MgHgZn2TeSe3 (Cm) (-1.5% biaxial strain in the (001) plane) was studied in HSE06 hybrid DFT, where its lattice constant a equals 8.271 Å, its lattice constant b equals 8.327 Å, its lattice constant c equals 7.415 Å, its density equals 5.640 g/cm³, its mean distance to the nearest neighbour equals 2.532 Å and its shortest distance from Mg to its first shell of neighbours equals 2.561 Å.

Mg<sub>5</sub>CaSe<sub>6</sub> (C2/m, #12) ((100)-plane biaxial strain: +0.8%) was studied in r2SCAN meta-GGA, where its hole mass (harmonic mean over directions) equals 0.441 m_e, its energy relative to the unstrained cell equals 1.100 meV/atom and its mean in-plane stress, positive in tension equals 1.058 GPa.

Within HSE06 hybrid DFT, C<sub>12</sub>H<sub>28</sub>NiP<sub>2</sub>Se<sub>4</sub> (P2<sub>1</sub>/c, #14) (at 6 gigapascals) is found to have an electron effective mass of 1.92 m_e.

Within GGA-PBEsol, TiHfMgO<sub>5</sub> (Cmc2<sub>1</sub>, #36) is found to have a hole mass (harmonic mean over directions) of 1.054 m_e.

Within EV93, Cs2LiNF6 (Fm-3m) (remark: doubtful) is found to have a hole mass (harmonic mean over directions) of 4.470 m_e.

Within GGA-PBEsol, Y2Co4Si3P (P4mm) (+2% uniaxial strain along [110]) is found to have a magnetic moment of 0.08 μB/atom.

AlIn<sub>3</sub>YN<sub>5</sub> (Imm2, #44) was studied in HSE06 hybrid DFT, where its transverse speed of sound in a polycrystal equals 2.983 km/s and its elastic Debye temperature equals 406.1 K.

Within r2SCAN meta-GGA, BaCaMnCoO5 (I4/mmm) is found to have a lattice constant a of 5.477 Å, a lattice constant c of 14.90 Å, a density of 5.516 g/cm³, a mean distance to the nearest neighbour of 2.070 Å, a shortest distance from O to its first shell of neighbours of 1.911 Å and a longest distance from O to its first shell of neighbours of 1.998 Å.

Within TASK, SnPbS<sub>2</sub> (Amm2, #38) is found to have a calculated band gap of 1.27 eV. In the lab, SnPbS2 (Pnma) shows an optical gap of 1.05 eV.

V<sub>3</sub>Se (I-42m, #121) (ε_[001] = +4.5%, uniaxial) was studied in r2SCAN meta-GGA, where its density of states within about 0.4 eV of the Fermi level equals 0.846 states/eV per atom, its energy relative to the unstrained cell equals 15.60 meV/atom and its uniaxial stress, positive in tension equals 7.897 GPa.

Co<sub>5</sub>W (Cmmm, #65) ((001)-plane biaxial strain: +1.2%) was studied in r2SCAN meta-GGA, where its magnetic moment equals 0.95 μB/atom.

Ba3SrMg4 (P4/mmm) (+1.5% uniaxial strain along [001]) was studied in DFT-LDA, where its volume equals 36.3 Å³/atom.

Within mBEEF, Al<sub>2</sub>GaInCu<sub>4</sub>S<sub>8</sub> (Amm2, #38) (ε_[100] = +2%, uniaxial) is found to have a calculated band gap of 1.06 eV.

Within r2SCAN meta-GGA, Nb5CrC3N3 (P3m1) is found to have a volume of 10.7 Å³/atom.

Within r2SCAN meta-GGA, Ag<sub>5</sub>Pt (C2/m, #12) is found to have a formation energy of -0.02 eV/atom.

Al<sub>3</sub>N<sub>2</sub>As (R32, #155) was studied in r2SCAN+rVV10, where its formation energy equals -0.71 eV/atom.